Computed values

zincite (ZnO), Li_{Zn}–S_{O}, charge 0, spin 1/2, about Cs symmetry, nucleus: O with 1 Li at 1.87 Å and 3 Zn at 1.94 to 1.95 Å, 3.19 Å from the atom with the most spin, mean of 2 alike | DD-PBE0 on HSE06 geometries (remark: this charge is never the stable one) | Fermi contact hyperfine coupling a_iso of ¹⁷O -9.33 MHz | electron–nuclear dipolar coupling constant T for ¹⁷O (A∥ = A_iso + 2T) -8.61 MHz | ¹⁷O quadrupole coupling constant 2.71 MHz | N↑ − N↓ in the atom's Voronoi cell 0.050 electrons
ferroelectric orthorhombic HfO2, Al_{Hf}–Ta_{Hf}, charge +1, spin 1/2, about C1 symmetry, nucleus: O with 1 Al at 1.95 Å and 2 Hf at 2.33 to 2.46 Å, with the most spin | DD-PBE0 on HSE06 geometries (remark: the electron may be partly the host's own) | Fermi contact hyperfine coupling a_iso of ¹⁷O -45.1 MHz | electron–nuclear dipolar coupling constant T for ¹⁷O (A∥ = A_iso + 2T) -116 MHz | ¹⁷O quadrupole coupling constant -12.4 MHz | N↑ − N↓ in the atom's Voronoi cell 0.765 electrons
hexagonal La2O3 (P-3m1, No. 164), Ge_{La}–Si_{La}, charge +1, spin 1/2, about C1 symmetry, nucleus: O with 5 La at 2.42 to 2.81 Å, 3.3 Å from the atom with the most spin, mean of 2 alike | r2SCAN on HSE06 geometries (remark: this charge is never the stable one; in a test radical the isotropic part was over 25% off the all-electron value) | Fermi contact hyperfine coupling a_iso of ¹⁷O -12.4 MHz | electron–nuclear dipolar coupling constant T for ¹⁷O (A∥ = A_iso + 2T) -4.51 MHz
cubic MgO (Fm-3m, No. 225), B_{Mg}–N_{O}, charge -1, spin 1/2, about Cs symmetry, nucleus: O with 5 Mg at 1.97 to 2.08 Å, 2.4 Å from the atom with the most spin, mean of 2 alike | DD-PBE0 on HSE06 geometries (remark: this charge is never the stable one) | Fermi contact hyperfine coupling a_iso of ¹⁷O -53.5 MHz | electron–nuclear dipolar coupling constant T for ¹⁷O (A∥ = A_iso + 2T) -5.98 MHz | ¹⁷O quadrupole coupling constant 0.93 MHz | N↑ − N↓ in the atom's Voronoi cell 0.044 electrons